First-principles data

r²SCAN+rVV10 with HSE06 band edges gives trigonal BaMg2Bi2(0001) with a hexagonal BaAgSb(0001) overlayer (remark: this method missed its lab check) a VBM of BaAgSb relative to BaMg2Bi2 of 0.03 eV.
r²SCAN + spin-orbit coupling gives tetragonal Fe3Ni12Cu (space group P4/mmm) a magnetocrystalline anisotropy constant of -0.28 MJ/m³ and an E_MAE of -0.020 meV per magnetic atom.
DFT-HSE06 predicts that fluorine incorporated on the sulfur sublattice (FS) in 3R-MoSeS (space group R3m) has a (+1/0) charge transition level above the VBM of 0.68 eV, a (+1/0) charge transition level below the CBM of 0.69 eV, a (0/-1) charge transition level above the VBM of 1.37 eV and a (0/-1) charge transition level below the CBM of 0.01 eV.
DFT-r2SCAN gives hexagonal KLiSO4 a root mean square atomic displacement (K, ∥ c, 298 K) of 0.134 Å, an rms displacement of K perpendicular to c at 298 K of 0.138 Å, a root mean square atomic displacement (Li, ∥ c, 298 K) of 0.123 Å, an rms displacement of Li perpendicular to c at 298 K of 0.125 Å, a root mean square atomic displacement (S, ∥ c, 298 K) of 0.098 Å and an rms displacement of S perpendicular to c at 298 K of 0.099 Å.
DFT-r2SCAN gives orthorhombic Pd5PtZn6 (space group Immm) a main component V_zz of the EFG tensor at Pt of -6.96 ×10²¹ V/m² and an EFG asymmetry (Pt) of 0.06.
DFT-r2SCAN gives monoclinic Cu4CoBr6F (space group Cm) a Curie temperature of 54 K, a molecular-field ordering temperature of 59 K, a Weiss constant θ of 59 K and an energy width of the spin-wave spectrum of 21 meV.
r²SCAN+rVV10 with HSE06 band edges predicts that tetragonal TlInSe2(110) with a rhombohedral Ba3As2O8(0001) overlayer (remark: this method missed its lab check) has a CBM of Ba3As2O8 relative to TlInSe2 of 2.76 eV.
DFT-r2SCAN gives NbFe2Pt9 (space group P4/mmm) an EFG asymmetry (Nb) of 0.73 and an EFG asymmetry (Fe) of 0.07.
DFT-r2SCAN gives Pu2Pt (space group Pnma) a main component V_zz of the EFG tensor at Pt of -11.7 ×10²¹ V/m² and an EFG asymmetry (Pt) of 0.33.
r²SCAN + spin-orbit coupling gives MoFe2B4 (space group Immm) a magnetocrystalline anisotropy constant of 0.066 MJ/m³ and an E_MAE of 0.012 meV per magnetic atom.
r²SCAN+rVV10 gives monoclinic Ag2SiTe3 (space group Cc) an Ag rms displacement from equilibrium along a, ⟨u_a²⟩^(1/2), at 298 K of 0.222 Å, an rms vibrational amplitude of Ag in the b direction at 298 K of 0.186 Å, a root mean square atomic displacement (Ag, ∥ c, 298 K) of 0.207 Å, a Si rms displacement from equilibrium along a, ⟨u_a²⟩^(1/2), at 298 K of 0.124 Å, an rms vibrational amplitude of Si in the b direction at 298 K of 0.117 Å and a root mean square atomic displacement (Si, ∥ c, 298 K) of 0.121 Å.
DD-RSH-CAM gives an interstitial hydrogen atom (H_i) in rhombohedral K3Au3Sb2 (space group R-3m) (remark: further charges may be stable) a (+1/-1) charge transition level above the VBM of 1.16 eV and a (+1/-1) charge transition level below the CBM of 0.41 eV.